First-principles data

Cs2LiYAt6 in Fm-3m / r²SCAN+rVV10 / electron effective mass m*: 1.40 m₀